Calculated properties

Formula; Space group; Case; Functional; Remark; Activation barrier for the jump [eV]
trigonal Pd2Al3; P-3m1, No. 164; jump of one host Pd atom into a neighboring Pd vacancy, migration path of 2.93 Å, initial-to-final site vector (0.33, 0.67, -0.31) in crystal coordinates; RPBE; not checked against measurements; 2.15